Computed values

Formula & Case & Method & Remark & Generalized coordinate change ΔQ, charge states +3/+2 [amu^½ Å] & Largest atomic displacement between the +3 and +2 charge states [Å] \\
\hline
baddeleyite-type HfO2 & gold in an interstitial position (Au(i)), total spin moment of 0 μB in the +3 charge state and 1 μB in the +2 charge state & r2SCAN meta-GGA & one charge is never the lowest (negative U) & 2.17 & 0.14 \\